DFT results

| formula | symmetry | case | theory | result |
|---|---|---|---|---|
| Zr4NbC5 | R-3m | N substituting for C (site 1 of 3), 5% N | DFT (r2SCAN) | a 3.292 Å; c-axis length 40.35 Å; average distance from the dopant site to its 6 nearest neighbors 2.344 Å; per-atom volume change ΔV/V_0 -0.369 % |
| tetragonal PdNi2Sn | P4/mmm | In substituting for Sn (In_Sn), doped with 25% indium | DFT (r2SCAN) | a 3.853 Å; c-axis length 3.708 Å; average distance from the dopant site to its 12 nearest neighbors 2.698 Å; per-atom volume change ΔV/V_0 0.035 % |
| CdZnSSe | Pm | - | DFT (r2SCAN) | a 7.028 Å; b-axis length 4.059 Å; c-axis length 13.45 Å |
| TaSSe | - | As substituting for S (As_S) in a sheet, site fraction 1/12 | DFT (r2SCAN) | a 3.414 Å; thickness between the outermost atoms 3.519 Å; average distance from the dopant site to its 3 nearest neighbors 2.566 Å; relative change in area per atom 0.493 % |
| orthorhombic CaY2O4 | Cmcm | - | hybrid DFT (HSE06) | a 3.296 Å; b-axis length 10.97 Å; c-axis length 10.88 Å |
| CoZnSn | - | (100)-oriented film, around 10 Å in thickness, indices relative to the ordered structure's axes | DFT-PBEsol | a 5.020 Å; b-axis length 5.020 Å; average nearest-neighbour interatomic distance 2.453 Å; thickness between the outermost atoms 8.620 Å |
| ScBiRu2O6 | R3 | Al substituting for Sc, 1 in 4 | DFT (r2SCAN) | a 5.413 Å; c-axis length 13.83 Å; average distance from the dopant site to its 6 nearest neighbors 1.966 Å; per-atom volume change ΔV/V_0 -1.008 % |
| tetragonal Ta2RuNiSn2 | I-42d | Os substituting for Ru (Os_Ru), site fraction 1/4 | DFT (r2SCAN) | a 6.089 Å; c-axis length 12.13 Å; average distance from the dopant site to its 8 nearest neighbors 2.661 Å; per-atom volume change ΔV/V_0 0.307 % |
| cubic Mo3Pb | Pm-3n | - | DFT (r2SCAN) | a 5.157 Å; density 11.99 g/cm3; average nearest-neighbour interatomic distance 2.654 Å; average distance from Pb to its 12 nearest neighbors 2.883 Å |
| monoclinic Sc6BSe5 | C2/m | S substituting for Se (S_Se) (site 3 of 3), site fraction 1/15 | DFT (r2SCAN) | a 6.611 Å; b-axis length 11.42 Å; c-axis length 6.572 Å; average distance from the dopant site to its 6 nearest neighbors 2.738 Å; per-atom volume change ΔV/V_0 -0.684 % |
| Ti4NbCN4 | R-3m | P substituting for N (next to 6 Ti), 8.33% P | DFT (r2SCAN) | a 3.068 Å; c-axis length 37.73 Å; average distance from the dopant site to its 6 nearest neighbors 2.345 Å; per-atom volume change ΔV/V_0 3.983 % |
| rock salt InN | Fm-3m | Se substituting for In (Se_In), site fraction 1/16 | DFT (r2SCAN) | a 4.692 Å; average distance from the dopant site to its 6 nearest neighbors 2.319 Å; per-atom volume change ΔV/V_0 2.386 % |
| orthorhombic SrSnO3 | Cmcm | - | DFT (r2SCAN) | a 3.187 Å; b-axis length 10.78 Å; c-axis length 7.706 Å |
| monoclinic Pd3Au8 | C2/m | Cd substituting for Au (Cd_Au) (site 3 of 4), site fraction 1/24 | DFT (r2SCAN) | a 9.058 Å; b-axis length 4.100 Å; c-axis length 10.28 Å; average distance from the dopant site to its 12 nearest neighbors 2.874 Å; per-atom volume change ΔV/V_0 0.269 % |
| monoclinic Zr5P2Se4 | C2/m | Hf substituting for Zr (Hf_Zr) (site 1 of 3), site fraction 1/15 | r²SCAN+D3(BJ) | a 6.373 Å; b-axis length 3.679 Å; c-axis length 19.47 Å; average distance from the dopant site to its 6 nearest neighbors 2.722 Å; per-atom volume change ΔV/V_0 -0.211 % |
| triclinic KSn2Se4 | P1 | Te substituting for Se (Te_Se) (site 2 of 5), site fraction 1/16 | DFT (r2SCAN) | a 6.527 Å; b-axis length 7.615 Å; c-axis length 10.15 Å; average distance from the dopant site to its 2 nearest neighbors 2.791 Å; per-atom volume change ΔV/V_0 1.147 % |